Simulation summary

Q: What does r²SCAN give for MgZnSe2 [R3m] (at 6 GPa)?
A: The calculated smallest direct gap is 2.593 eV.

Q: What does LDA give for Y2ScNbO7 [Cm] (-1.2% biaxial strain in the (010) plane)?
A: The calculated smallest direct gap is 4.142 eV.